Simulation summary

Q: What does r2SCAN give for Zn3SnCd6S2Te8 (P1)?
A: The cell volume per atom is 31.6 Å³/atom.

Task: estimate the SCAN+rVV10 result for SnGeSi8 (Imm2) (+2% uniaxial strain along [001]).
Answer: cell volume per atom 21.6 Å³/atom

Q: What does r2SCAN-L give for Fe6O (P-31m)?
A: The theoretical bandgap energy is 0.00 eV.

Q: What does LDA give for VSnPtSe6 (P3m1)?
A: The electronic density of states near the Fermi level (within about 0.2 eV) is 0.383 states/eV per atom, the spin polarisation near the Fermi level is 69.73 % and the highest spin magnetic moment among all atomic sites is 1.319 μ_B.